According to r2SCAN, RuAl (Pm-3m) (under a constant hydrostatic pressure of 4 GPa, in shear on (110) along [001], other stresses relaxed, stress and strain counted from the hydrostatic state) (remark: run without spin, though a magnetic state lies lower at the highest stress; past the first instability in r2SCAN) has a separation of the ruthenium–aluminum neighbours most extended by the load when sheared to 21% strain of 2.912 Å, a separation of the ruthenium–aluminum neighbours most extended by the load when sheared to 24.5% strain of 2.980 Å, a separation of the ruthenium–aluminum neighbours most extended by the load when sheared to 28% strain of 3.048 Å and a separation of the ruthenium–aluminum neighbours most extended by the load when sheared to 31.5% strain of 3.115 Å.